At the DFT-LDA level, cubic perovskite cadmium titanate in Pm-3m (remark: doubtful: it includes the strain energy of another functional's geometry) shows an E − E(R-3) of 203.9 meV atom⁻¹.
According to MACE-MPA-0 (machine-learned potential), ferroelectric lithium niobate (initial structure: R3c) has an E − E(R-3) of -14.57 meV atom⁻¹.
At the PBE+D3 level, carbon in Fd-3m shows an E − E(R-3) of -820.3 meV atom⁻¹.
At the MACE-MPA-0 (machine-learned potential) level, cubic Ba2BiTaO6 shows an E − E(R-3) of 15.23 meV atom⁻¹.